Simulation summary

- Zr2Cu (space group C2/m): r2SCAN mass per unit volume 6.99 g/cm3, energy above the convex hull of competing phases 45 meV/atom, cohesive energy Ec 5.17 eV atom⁻¹, D(EF) 0.93 per eV per atom
- Li₂BeGeO₄ (space group I4̄, #82): r2SCAN net magnetic moment μ 0.00 Bohr magnetons per atom